Calculated properties

With r2SCAN+D3(BJ), we obtain for a Ba2CaUO6(010) slab (space group P21/c) (slab thickness = 6.1 Å) an ionisation energy of 4.75 eV. With hybrid DFT (HSE06), we obtain for a Rb2SnZn2Te4(010) slab (space group C2/m) (slab thickness = 8.9 Å) an ionisation energy of 4.40 eV. Calculations on a Se-for-Te substitution (Se_{Te}) in a sheet of WTe2 (doped with 12.5% selenium) with HISS+SOC (remark: doubtful) yield an ionisation energy of 4.77 eV. Calculations on the (010) surface of Ca2MgWO6 (space group P21/c) (8.3 Å film) with DFT (r2SCAN) yield an ionisation energy of 5.76 eV. Calculations on a freestanding sheet of ScInS3 (space group Cmc21) (N = 2 layers) with HSE06+D3 yield an ionisation energy of 7.11 eV. Calculations on a freestanding sheet of CoTeI (space group C2/m) (N = 3 layers) with r2SCAN+rVV10 yield an ionisation energy of 5.01 eV. Calculations on a CdZn4SSe4(100) slab (space group I-4m2) (slab thickness = 8.0 Å) with HSE12 yield an ionisation energy of 6.42 eV. With DFT (r2SCAN), we obtain for the (100) surface of Cd4AsSe2I (space group I-42m) (15.6 Å film) an ionisation energy of 5.21 eV.